{"formula": "elemental silicon", "sg": "#227", "case": "in shear on (111) along [-1-12], other stresses relaxed", "xc": "RPBE", "shear stress (true) at 1.4% applied shear strain [GPa]": 0.78, "shear stress (true) at 3.5% applied shear strain [GPa]": 1.99, "shear stress (true) at 7% applied shear strain [GPa]": 4.11, "shear stress (true) at 10.5% applied shear strain [GPa]": 6.31, "shear stress (true) at 14% applied shear strain [GPa]": 8.45, "shear stress (true) at 17.5% applied shear strain [GPa]": 10.3}
{"formula": "aluminium nitride", "sg": "#186", "case": "wurtzite structure, in shear on (11-22) along [11-2-3], other stresses relaxed", "xc": "RPBE", "shear stress (true) at 14.7% applied shear strain [GPa]": 13.1, "shear stress (true) at 15.8% applied shear strain [GPa]": 13.1, "shear stress (true) at 17.5% applied shear strain [GPa]": 11.9}